Formula	Symmetry	System	Method	Remark	Result
Ge2Ni3SiTi3	P-62m, #189	neutral silicon-on-germanium antisite (SiGe), pure-element reservoirs, 27-atom supercell	LDA	doubtful: it includes the strain energy of another functional's geometry	ΔE_f -0.32 eV
AgLa2OP2(110) surface	C2/m, #12	8.0 Å thin film	HSE06	-	ionization energy 3.47 eV
GdVO4	I41/amd	Si substituting for O, 12.5% Si	rMS-RPBEl	-	total magnetic moment per cell 16 μ_B; maximum atom-resolved spin moment 6.814 μ_B
Ga6Nd	P4/nbm, #125	-	PBEsol	-	D(E) averaged from about 0.4 eV below to about 0.4 eV above E_F 1.043 states/eV per atom; spin polarisation of the electronic states near the Fermi level 73.61 %; maximum atom-resolved spin moment 3.279 μ_B
W2Cr	I4/mmm	(101) surface, 11.6 Å film	PBEsol	-	work function φ 3.92 eV
AuMgY2(110) surface	P4/mmm, #123	10.4 Å thin film	PBEsol	-	specific surface energy 1.08 J/m^2
Ca2GaP3Pd7	I-4m2, #119	neutral palladium-on-phosphorus antisite (PdP) (4-fold site), cell size N_atoms = 26	WC	-	D(E) averaged from about 0.4 eV below to about 0.4 eV above E_F 0.429 states/eV per atom
Co2Ni5Pd2	C2/m, #12	-	r²SCAN	-	polycrystalline longitudinal sound velocity 5.599 km/s; polycrystalline transverse sound velocity 2.838 km/s; Debye temperature Θ_D from the average sound velocity 417.4 K
NTi2Zr	Cmmm, #65	titanium-site hafnium (HfTi), substituted fraction x = 1/18	GAM	doubtful: it includes the strain energy of another functional's geometry	ΔE_sub 0.22 eV
C2GaInV4	P-6m2, #187	-	r²SCAN+rVV10	doubtful: it includes the strain energy of another functional's geometry	heat of formation -0.54 eV atom⁻¹
AuNaPbSe2	P-1, #2	neutral interstitial gold (Au_i), pure-element reservoirs, 30-atom supercell	SCAN+rVV10	doubtful: it includes the strain energy of another functional's geometry	ΔE_f 1.39 eV
Co4P2Zr	P4_2/mnm, #136	neutral vacant phosphorus site (VP), cell size N_atoms = 28	r²SCAN	-	D(E) averaged from about 0.4 eV below to about 0.4 eV above E_F 0.815 states/eV per atom; spin polarisation of the electronic states near the Fermi level -31.52 %; total magnetic moment per cell 17.78 μ_B; maximum atom-resolved spin moment 1.453 μ_B
BHf4N2	Cmcm, #63	-	r²SCAN	-	unit cell dimension a 3.274 Å; b 10.56 Å; lattice parameter c 11.01 Å
Al2Y3Zn	P4/mmm, #123	-	r²SCAN	-	unit cell dimension a 3.562 Å; lattice parameter c 10.93 Å
WVS2Te2	P-6m2	Sb substituting for V, 1 in 4	r²SCAN+D3(BJ)	-	unit cell dimension a 3.439 Å; lattice parameter c 12.89 Å; mean distance between the dopant and its 6 nearest neighbours 2.600 Å; ΔV_atom/V_atom 3.679 %
Au2CuGa2	Fmm2	-	HSE06	-	D(E) averaged from about 0.4 eV below to about 0.4 eV above E_F 0.258 states/eV per atom
Mn3Sn2S2	R-3m	-	rev-vdW-DF2+U	doubtful: the moment doesn't fit the electron count, so bands are partly filled on this k-mesh	maximum atom-resolved spin moment 3.434 μ_B
YGa5Al	P4/mmm	-	r²SCAN	-	heat of formation -0.25 eV atom⁻¹
1T'-TaTe2	C2/m, #12	tantalum-site lanthanum (LaTa) (site 1 of 2), substituted fraction x = 1/9	rev-vdW-DF2	-	ΔE_sub -1.03 eV
AlV3	Pm-3n, #223	aluminum-site cobalt (Co_Al), substituted fraction x = 1/8	r²SCAN+rVV10	-	D(E) averaged from about 0.4 eV below to about 0.4 eV above E_F 1.194 states/eV per atom; spin polarisation of the electronic states near the Fermi level -8.59 %; total magnetic moment per cell 8.705 μ_B; maximum atom-resolved spin moment 0.849 μ_B
IrRhY2	P4/mmm, #123	-	LDA	-	D(E) averaged from about 0.4 eV below to about 0.4 eV above E_F 0.433 states/eV per atom
AuW(110) surface	Pm-3m, #221	9.0 Å thin film	optB88-vdW	-	work function φ 5.06 eV
Fe2NiPt3(110) surface	P4/mmm, #123	7.6 Å thin film	PBEsol	-	specific surface energy 2.52 J/m^2
Ge4N8SiSn	F-43m, #216	germanium-site gallium (GaGe), 25% Ga-doped	mBJ	-	computed widest gap in the density of states around E_F 3.059 eV; computed gap between the highest occupied and lowest unoccupied levels 0.000 eV
Cu3Ir(100) surface	P4/nmm, #129	8.0 Å thin film	SG4	doubtful: it includes the strain energy of another functional's geometry	specific surface energy 2.32 J/m^2
La3NSeTe(110) surface	P2_1/m, #11	3.8 Å thin film	LDA	-	D(E) averaged from about 0.2 eV below to about 0.2 eV above E_F 0.911 states/eV per atom
CdAl4Sb4S	Cm	-	revPBE0	-	computed widest gap in the density of states around E_F 2.106 eV; computed gap between the highest occupied and lowest unoccupied levels 2.106 eV
Tl5BiSe4	C2/m	(010) surface, 6.4 Å film	PBEsol	-	specific surface energy 0.37 J/m^2
HfN5Ti5	P-1, #2	nitrogen-site carbon (CN) (site 1 of 3), substituted fraction x = 1/15	PBEsol	doubtful: two programs disagree under PBEsol	ΔE_sub 1.94 eV
S2Ti	I4/m, #87	neutral vacant titanium site (VTi), in the sulfur-rich limit, using a cell of 36 atoms	r²SCAN	-	ΔE_f 2.04 eV
ScCu9Al2	C2/m	neutral Cu vacancy (7-fold site), 36-atom cell, from the pure elements	r²SCAN+D3(BJ)-ATM	doubtful: it includes the strain energy of another functional's geometry	ΔE_f 0.52 eV
PdNiSb	F-43m	-	MACE-MPA-0 (machine-learned potential)	-	C11 133.4 GPa; C12 100.5 GPa; C44 -6.28 GPa